- HfWTi2O8, (100) film, about 10 Å thick ({100} on the underlying tetragonal axes): DFT (PBEsol) work function 4.8 eV
- AuCrPd$_{3}$ (001) (space group C2/c), 9.0 Å film: r2SCAN meta-GGA (remark: not the ground state) work function 4.9 eV
- La$_{6}$PtZn$_{5}$ (010) (space group Cmmm), 7.8 Å film: HSE06 hybrid DFT work function 3.1 eV
- Au$_{4}$Y (001) (space group C2/m), 9.4 Å film: DFT-LDA work function 5.0 eV
- molybdenum diphosphide (100) (space group Cmc2$_{1}$), 7.8 Å film: HSE06 hybrid DFT work function 4.2 eV
- BaZn, (110) film, about 11 Å thick: HSE06 hybrid DFT (remark: doubtful) work function 2.5 eV
- Pt$_{8}$Sn (100) (space group I4/mmm), 8.4 Å film: DFT (PBEsol) work function 5.3 eV
- BaGaIrSr (11-20) (space group R3m), 4.3 Å film: HSE06 hybrid DFT work function 2.5 eV
- InSn$_{3}$ (11-20) (space group P-6m2), 4.9 Å film: r2SCAN meta-GGA work function 4.2 eV
- Ag$_{6}$Ba$_{2}$La, (10-10) slab, about 7 Å thick ({11-20} on the underlying hexagonal axes): r2SCAN meta-GGA work function 2.8 eV
- PS$_{2}$Sc$_{4}$Si, (100) slab, about 10 Å thick, with Lu for the outermost Sc: r2SCAN meta-GGA work function 3.5 eV
- Fe$_{2}$Ni$_{2}$PdPt (101) (space group P4/mmm), 5.1 Å film: HSE06 hybrid DFT work function 4.3 eV
- Y3MnAl3Ge2 (space group P-62m), (10-10) surface, 11.9 Å film: optB88-vdW (remark: not the ground state) work function 2.9 eV
- La$_{4}$OSn$_{2}$ (100) (space group I4/mmm), 4.8 Å film: DFT-LDA work function 2.8 eV
- F$_{6}$NbPb (110) (space group Fm-3m), 9.4 Å film: optPBE-vdW work function 3.6 eV
- FeGaMn$_{2}$ (110) (space group Fm-3m), 8.2 Å film: DFT (PBEsol) work function 4.7 eV